Computed values

## MgV2ZrO6 (R3)
r²SCAN+D3(BJ)-ATM results
maximum local spin moment: 1.650 Bohr magnetons

## SrCaSi4 (I-4m2), (100) surface, 10.8 Å film
HSE03+SOC results
calculated energy band gap: 0.0 eV

## orthorhombic AlGa3P3Sb (Amm2), Al-site Sn (SnAl), 1 in 4
DFT (r2SCAN) results
ΔE_sub: 2.0 eV

## (100)-oriented tetragonal silver chloride surface (P4_2/mnm), 3.5 Å film
DFT-PBEsol results
mean nearest-neighbour distance: 2.462 angstrom
film thickness (nucleus to nucleus): 1.063 angstrom
minimum interatomic distance: 2.462 angstrom

## (11-20)-oriented rhombohedral Rb4SSe surface (R-3m), 11.0 Å film
DFT-PBEsol results
surface energy: 0.2 J/m^2

## monoclinic AlGaCaS4 (C2/c)
mBEEF results
calculated largest E_g near the Fermi energy: 2.325 eV
calculated HOMO-LUMO gap: 2.325 eV

## orthorhombic TeOF2 (Pca2_1), O-site N (NO), 25% N
MGGAC results
total spin magnetic moment of the cell: 1.019 Bohr magnetons
maximum local spin moment: 0.632 Bohr magnetons

## TaW2N3 (P3m1), neutral N vacancy (site 4 of 6), 48-atom cell
DFT-PBEsol results
DOS near E_F (about ±0.4 eV): 0.551 states/eV per atom

## Ti2Ag (I4/mmm), (100) surface, 4.4 Å film
r²SCAN+D3(BJ) results
DOS near E_F (about ±0.2 eV): 1.436 states/eV per atom

## (100)-oriented tetragonal CuPd6As surface (I4/mmm), 8.1 Å film
PET-MAD-S 1.6 (machine-learned potential) results
surface energy: 1.4 J/m^2

## rhombohedral strontium digermanide (R-3m), neutral vacant Ge site (VGe) (site 1 of 2), 24-atom cell, Ge-rich
WC results
remark: doubtful: it includes the strain energy of another functional's geometry
formation energy E_f: 2.1 eV

## monoclinic Ga2In3Sc3N8 (C2/m), neutral Ga antisite on the In site (GaIn) (site 2 of 2), 48-atom cell, from the pure elements
N12 results
remark: doubtful: it includes the strain energy of another functional's geometry
formation energy E_f: -0.7 eV

## tetragonal Pt4Ta (I4/m)
HISS results
calculated energy band gap: 0.0 eV

## Y3Cu4Si2 (C2/m), neutral Y vacancy (site 2 of 2), 27-atom cell
hybrid DFT (HSE06) results
DOS near E_F (about ±0.4 eV): 0.337 states/eV per atom

## monoclinic AuPt3Hf4 (Pm), Au-site Ni (NiAu), 1 in 4
DFT (r2SCAN) results
lattice parameter a: 5.436 angstrom
lattice constant b: 4.353 angstrom
cell length c: 6.332 angstrom
mean dopant–neighbour distance over the 11 closest atoms: 2.858 angstrom
volume change per atom: -1.200 %

## rhombohedral Bi2MgTe4 (R-3m), ultrathin sheet, 2 layers
HISS results
calculated direct gap E_g,dir: 1.520 eV
harmonic mean of the directional hole effective masses: 1.735 m_0

## Ni5InTe (P4/mmm), neutral In vacancy, 28-atom cell
DFT (r2SCAN) results
DOS near E_F (about ±0.4 eV): 0.695 states/eV per atom

## Ga2Al2NP3 (R3m), (11-20) surface, 7.3 Å film
DFT-PBEsol results
surface energy: 0.6 J/m^2

## MgCu2SiSe4 (Pmn21), C substituting for Se (site 3 of 3), 1 in 16
r²SCAN+D4 results
remark: doubtful: it includes the strain energy of another functional's geometry
ΔE_sub: 3.7 eV

## monoclinic Ag3Au7 (C2/m)
DFT-PBEsol results
formation energy: 0.0 eV/atom

## orthorhombic AuRh2La5 (Fmmm), Rh-site Pd (PdRh), 1 in 8
hybrid DFT (HSE06) results
DOS near E_F (about ±0.4 eV): 0.888 states/eV per atom

## (010)-oriented monoclinic PtBa6As2 surface (C2/m), 4.6 Å film
rMS-RPBEl results
electron affinity χ: 1.9 eV

## Mn3Fe9Co2Ni (Cm)
DFT-PBEsol results
remark: doubtful
average distance between Ni and its 12 nearest neighbours: 2.444 angstrom
average distance between Co and its 12 nearest neighbours: 2.440 angstrom

## monoclinic NiCo4 (C2/m)
MACE-MPA-0 (machine-learned potential) results
volume: 11 Å³/atom

## monoclinic Pb2CN2BrCl (Cm)
hybrid DFT (HSE06) results
formation energy: -0.5 eV/atom

## TiNbC (R3m), neutral Ti vacancy (site 2 of 2), 24-atom cell
hybrid DFT (HSE06) results
DOS near E_F (about ±0.4 eV): 0.424 states/eV per atom

## monoclinic Al6AuPd5 (P2/m), Pd-site In (InPd) (site 2 of 3), 1 in 20
OFR2 results
remark: doubtful: it includes the strain energy of another functional's geometry
ΔE_sub: 2.7 eV

## (110)-oriented orthorhombic Sc2YLaO6 surface (Pmn2_1), 9.3 Å film
DFT-PBEsol results
ionisation energy: 4.8 eV

## cesium selenide, (010)-oriented slab, about 10 Å thick, with K for the outermost Cs
DFT-PBEsol results
mean nearest-neighbour distance: 3.329 angstrom
vertical height h between the lowest and highest atoms: 6.818 angstrom
d_NN between a substituted site and the rest of the film: 3.257 angstrom

## tetragonal InCu8 (I4/mmm)
PET-MAD-S 1.6 (machine-learned potential) results
bulk modulus B: 122 GPa

## NbSn2S6 (P-31m), sheet, 2 layers
DFT (LDA) results
remark: doubtful: the cells may differ in a second way, such as a distortion that only some of them made, so their differences needn't come from the stated change
workfunction: 6.2 eV

## rhombohedral WNbS4 (R3m), neutral Nb antisite on the W site (NbW) (site 1 of 2), 36-atom cell
r²SCAN+D3(BJ) results
mean outward NN displacement Δr around the defect: 0.037 angstrom
maximum host-atom displacement: 0.046 angstrom